{"compound": "NiAl", "space_group": "Cmmm, no. 65", "system": "Mn replacing Ni, 25% Mn doping, +1.6% biaxial strain in the (110) plane", "method": "SCAN", "density of states within about 0.4 eV of the Fermi level [states/eV per atom]": 0.328}
{"compound": "CdMnO₂", "space_group": "R3̄m, no. 166", "system": "Bi replacing Mn, 1 out of 7", "method": "DFT-PBE", "remark": "not the ground state", "lattice constant a [Å]": 3.311, "lattice constant c [Å]": 16.38, "mean distance from the doped site to its 6 nearest neighbours [Å]": 2.387, "change in volume per atom [%]": 4.700}
{"compound": "Ti₂CO", "space_group": "R3̄m, no. 166", "method": "DFT-PBEsol", "elastic constant C33 [GPa]": 413.7, "elastic constant C44 [GPa]": 153.9}
{"compound": "HfTiC(010) surface", "space_group": "Cmmm, no. 65", "system": "3.8-Å-thick slab", "method": "DFT-PBEsol", "surface energy [J/m2]": 2.73}
{"compound": "β-Sn3N4", "space_group": "P63/m", "system": "(0001) surface, 8.6 Å film", "method": "PET-OMAD-S (machine-learned potential)", "surface energy [J/m2]": 1.67}
{"compound": "cubic BAs(110) surface", "space_group": "F4̄3m, no. 216", "system": "5.1-Å-thick slab", "method": "PET-MAD-S 1.6 (machine-learned potential)", "surface energy [J/m2]": 1.60}
{"compound": "Ga5AlN4As2", "space_group": "P3m1", "system": "C substituting for N (site 2 of 4), 1 in 12", "method": "MACE-MPA-0+D3(BJ) (machine-learned potential)", "substitution energy [eV]": 1.63}
{"compound": "WMoN2", "space_group": "Pmm2", "system": "S substituting for N (next to 4 Mo and 2 W), 25% S", "method": "DFT-PBEsol", "density of states within about 0.4 eV of the Fermi level [states/eV per atom]": 0.546}
{"compound": "NbW₃Ti₂C₆", "space_group": "C2/m, no. 12", "method": "PET-OMAD-S (machine-learned potential)", "lowest optical phonon at the zone centre (negative if imaginary) [cm⁻¹]": -85.51}
{"compound": "SnGeSi₂O₈", "space_group": "Cmmm, no. 65", "system": "neutral Si vacancy, vs. pure elements, 24 atoms/cell", "method": "BLYP+D3", "remark": "doubtful: it includes the strain energy of another functional's geometry", "defect formation energy [eV]": 12.74}
{"compound": "MgCdI₄", "space_group": "C2/m, no. 12", "system": "sheet, 4-layer", "method": "DFT (LDA)", "electron affinity [eV]": 4.34}
{"compound": "hexagonal BaCl₂(101̄0) surface", "system": "6.9-Å-thick slab", "method": "PBE0@PBE", "theoretical band gap [eV]": 7.47}